Simulation summary

Crystal	Space group	Theory	Result
Ni2RhPt8	P-1	r2SCAN	mean Bader charge (Ni) 0.53 e; mean Bader charge (Rh) 0.22 e; mean Bader charge (Pt) -0.16 e
Ga1 In1 Sn2	P4/mmm, tetragonal	r2SCAN	mean Bader charge (In) 0.14 e; mean Bader charge (Ga) -0.05 e; mean Bader charge (Sn) -0.05 e
La5Co2Te	I4/mcm	r2SCAN	mean Bader charge (La) 0.94 e; mean Bader charge (Co) -1.60 e; mean Bader charge (Te) -1.47 e
Fe13 Si3	Amm2, orthorhombic	r2SCAN	mean Bader charge (Fe) 0.05 e; mean Bader charge (Si) -0.22 e
La2MnPd3Sb4	P-4m2	r2SCAN	mean Bader charge (La) 1.61 e; mean Bader charge (Mn) 0.62 e; mean Bader charge (Pd) -0.76 e; mean Bader charge (Sb) -0.39 e
O8 Sr6 Ta1	Fm-3m, cubic	r2SCAN	mean Bader charge (Sr) 1.54 e; mean Bader charge (Ta) 2.95 e; mean Bader charge (O) -1.50 e
alpha-bismuth octaborate	-	r2SCAN	mean Bader charge (Bi) 2.08 e; mean Bader charge (B) 2.43 e; mean Bader charge (O) -1.57 e
Co1 Cu1 Ga1 Ni1	F-43m, cubic	r2SCAN	mean Bader charge (Co) 0.02 e; mean Bader charge (Ni) -0.26 e; mean Bader charge (Cu) -0.03 e; mean Bader charge (Ga) 0.28 e
Ga1 Mg1 Zn1	Amm2, orthorhombic	r2SCAN	mean Bader charge (Mg) 1.57 e; mean Bader charge (Zn) -0.32 e; mean Bader charge (Ga) -1.25 e
Cu1 Sn3 Zr5	P63/mcm, hexagonal	r2SCAN	mean Bader charge (Zr) 1.19 e; mean Bader charge (Cu) -1.18 e; mean Bader charge (Sn) -1.59 e
Ag2Se (disilver selenide)	Fm-3m, cubic	r2SCAN	mean Bader charge (Ag) 0.32 e; mean Bader charge (Se) -0.64 e
Mn12 Rb7 Sb12	C2/m, monoclinic	r²SCAN+rVV10	mean Bader charge (Rb) 0.75 e; mean Bader charge (Mn) 0.67 e; mean Bader charge (Sb) -1.11 e